DFT (r2SCAN) predicts that tetragonal MgSc5 (#123) has a cell volume per atom of 24.8 Å3/atom. DFT (r2SCAN) gives Ti2V4Ga3N3 (C2/c) a cell volume per atom of 12.1 Å3/atom. r2SCAN+SOC predicts that cubic PtFe4Nb (#216) has a Nb orbital moment for magnetization along the a axis of -0.040 μB, a Fe orbital moment for magnetization along the a axis of 0.060 μB and a Pt orbital moment for magnetization along the a axis of 0.091 μB. DFT (r2SCAN) predicts that monoclinic Zn2AuSr2 (#12) has an interband ε2 at 0.5 eV of 106, an interband ε2 at 0.75 eV of 55, an interband ε2 at 1 eV of 33, an interband ε2 at 1.25 eV of 22, an interband ε2 at 1.5 eV of 15 and an interband ε2 at 2 eV of 7.7.